Simulation summary

| formula | space group | system | functional | remark | result |
|---|---|---|---|---|---|
| Sr2Ga2Se5 (strontium gallium selenide) | Pbca | (110) facet | r2SCAN+rVV10 | - | surface energy 0.64 J/m2 |
| Zr2CoAl3 intermetallic | P63/mmc | - | DFT (r2SCAN) | - | bulk modulus 128 GPa |
| SnNbO3F | Pna21 | start: r²SCAN | GW (G0W0@r2SCAN) | - | calculated band gap 3.98 eV |
| ScHf8TiN12 (scandium hafnium titanium nitride) | P-1 | - | DFT (r2SCAN) | - | shear modulus 142 GPa; Young's modulus 352 GPa |
| Sc9Zr10N20 | R-3m | - | a learned potential, on a structure that the potential relaxed and DFT didn't | - | volume by a learned potential, on a structure that it relaxed and DFT didn't 11.67 Å³ per atom; formation energy by a learned potential, on a structure that it relaxed and DFT didn't -1.929 eV per atom; energy above rivals by a learned potential, on a structure that it relaxed and DFT didn't 70 meV per atom |
| W2MnB4 (tungsten manganese boride) | Immm | (110) facet | DFT (r2SCAN) | - | surface energy 2.13 J/m2 |
| ZrWMo intermetallic | Imma | - | DFT-PBEsol | - | shear modulus 75 GPa; Young's modulus 201 GPa |
| ZrMo2O8 (zirconium molybdenum oxide) | C2 | - | G0W0@r2SCAN | - | calculated band gap by G0W0 3.25 eV |
| Cs2Mg2(NH2)Cl5 | Amm2 | - | r2SCAN+rVV10 | - | volume 22.4 Å³/atom |
| beta-Bi2Ti4O11 | - | (100) facet | DFT (r2SCAN) | - | surface energy 0.85 J/m2 |
| Pb7Al16CrSe16S16 | P2 | - | HSEsol | the magnetic order is undecided | net magnetic moment 0.07 μB/atom |
| YRh3 intermetallic | P63/mmc | (11-23) facet | DFT (r2SCAN) | - | surface energy 2.09 J/m2 |
| SrCdO2 (strontium cadmium oxide) | R-3m | - | hybrid DFT (HSE06) | - | volume 20.2 Å³/atom |
| Nb6AsSeS6 | P-6 | - | DFT (r2SCAN) | - | bulk modulus 90 GPa |
| CoNiSn intermetallic | P63/mmc | elements: metals | DFT (r2SCAN) | - | energy of the cheapest swap of two unlike atoms 0.54 eV |
| Ni2Zn3Ge (nickel zinc germanide) | Fd-3m | - | r2SCAN+rVV10 | - | net magnetic moment 0.00 μB/atom |
| CaPtSiO5 | P-1 | - | DFT (r2SCAN) | - | volume 11.6 Å³/atom |
| TaAlSi (tantalum aluminum silicide) | Fdd2 | slab: large | DFT (r2SCAN) | - | adsorption energy of H by r2SCAN -0.76 eV |
| Mo2Ru2N (molybdenum ruthenium nitride) | P63/mmc | - | DFT (r2SCAN) | - | bulk modulus 321 GPa |
| SrSbO3 | P21/c | - | DD-RSH-CAM with spin-orbit coupling | - | calculated excess of the least direct gap over the band gap by DD-RSH-CAM 0.92 eV |
| La3Ga3Mo2O12 | P1 | - | DFT (r2SCAN) | - | shear modulus 49 GPa; Young's modulus 129 GPa |
| Ni8OSe15 | P1 | - | DFT (r2SCAN) | - | density 6.34 g/cm³ |
| MgPd2Pb | Fm-3m | - | DFT (r2SCAN) | - | shear modulus 25 GPa; Young's modulus 70 GPa |
| PdSbO4 | I41md | - | DFT (r2SCAN) | - | formation energy -1.05 eV/atom |